Simulation summary

| Formula | Space group | System | Functional | Remark | Result |
|---|---|---|---|---|---|
| wurtzite gallium nitride | P6$_3$mc | $\mathrm{Si_{i}}$, charge +2, no free-carrier scattering, 1e20 defects/cm³ | r2SCAN + T-matrix and Boltzmann transport | this method missed its lab check on dopants that give free carriers; the defect's scattering is probably a little low; its structure depends on the supercell's size | lattice thermal conductivity at 300 K (perpendicular to c) 107 W/(m K); lattice thermal conductivity at 300 K (along c) 92.4 W/(m K) |
| ZnInGaO4 | R3m | Ba on In's site, ordered model, charge -1, no free-carrier scattering, 1e20 defects/cm³, averaged over directions | r2SCAN + T-matrix and Boltzmann transport | this method missed its lab check on dopants that give free carriers; the defect's scattering is probably a little low; the real, disordered material conducts heat much less well | lattice thermal conductivity at 300 K (with only the defect's force-constant change) 20.5 W/(m K) |
| 3C-silicon carbide | F$\bar{4}$3m | $\mathrm{Cr_{i}}$, charge +1, 5 unpaired electrons, no free-carrier scattering | r2SCAN + T-matrix and Boltzmann transport | this method missed its lab check on dopants that give free carriers; the defect's scattering is probably a little low; leaves out scattering by the defect's spin or reorientation; may not be converged in the phonon mesh; rough, as it's largely extrapolated to long waves | lattice thermal conductivity at 300 K (1e21 defects/cm³) 91.4 W/(m K) |
| diamond-cubic germanium | - | $\mathrm{Cr_{i}}$, charge +1, 5 unpaired electrons, no free-carrier scattering | r2SCAN + T-matrix and Boltzmann transport | this method missed its lab check on dopants that give free carriers; leaves out scattering by the defect's spin or reorientation | lattice thermal conductivity at 300 K (1e17 defects/cm³) 60.3 W/(m K); lattice thermal conductivity at 300 K (1e18 defects/cm³) 59.6 W/(m K); lattice thermal conductivity at 300 K (1e19 defects/cm³) 54.6 W/(m K); lattice thermal conductivity at 300 K (1e20 defects/cm³) 38.3 W/(m K); lattice thermal conductivity at 300 K (1e21 defects/cm³) 17.6 W/(m K) |
| β-silicon nitride | - | $\mathrm{As_{N}}$, 6h N site, charge -2, As relaxed off the site, no free-carrier scattering, averaged over directions | PBEsol (partly with r2SCAN force constants) + T-matrix and Boltzmann transport | the same calculation in r2SCAN missed its lab check on dopants that give free carriers; the defect's scattering is probably a little low; may not be converged in the phonon mesh; this method makes the pure crystal's conductivity far too high | lattice thermal conductivity at 300 K (1e17 defects/cm³) 162 W/(m K); lattice thermal conductivity at 300 K (1e18 defects/cm³) 156 W/(m K); lattice thermal conductivity at 300 K (1e19 defects/cm³) 118 W/(m K); lattice thermal conductivity at 300 K (1e20 defects/cm³) 51.8 W/(m K) |
| bixbyite In2O3 | Ia-3 | Mn on In's site, C2-symmetric In site, charge +1, 3 unpaired electrons, no free-carrier scattering, 1e20 defects/cm³ | r2SCAN + T-matrix and Boltzmann transport | this method missed its lab check on dopants that give free carriers; the defect's scattering is probably a little low; leaves out scattering by the defect's spin or reorientation | lattice thermal conductivity at 300 K (with only the defect's force-constant change) 12.6 W/(m K) |
| wurtzite aluminum nitride | - | $\mathrm{Ti_{i}}$, charge +2, 2 unpaired electrons, no free-carrier scattering, 1e20 defects/cm³, averaged over directions | HSE06 (partly with r2SCAN force constants) + T-matrix and Boltzmann transport | the same calculation in r2SCAN missed its lab check on dopants that give free carriers; the defect's scattering is probably a little low; leaves out scattering by the defect's spin or reorientation | lattice thermal conductivity at 300 K (with only the defect's force-constant change, as if it had no mass) 177 W/(m K) |
| alpha-beryllium oxide | - | $\mathrm{B_{O}}$, charge -3, no free-carrier scattering, 1e20 defects/cm³, averaged over directions | r2SCAN + T-matrix and Boltzmann transport | this method missed its lab check on dopants that give free carriers | lattice thermal conductivity at 300 K (with only the defect's mass change) 331 W/(m K) |